crystal  symmetry  method  G-modulus [GPa]  modulus of elasticity [GPa]  lateral contraction ratio ν  crystal density [g/cm³]  bulk modulus B [GPa]  universal anisotropic index
AlW  P4/nmm  DFT (r2SCAN)  124  309  0.24  11.4  199  0.28
BaPdPtSn  R3m  DFT (r2SCAN)  25.4  67.5  0.33  8.94  62.6  1.2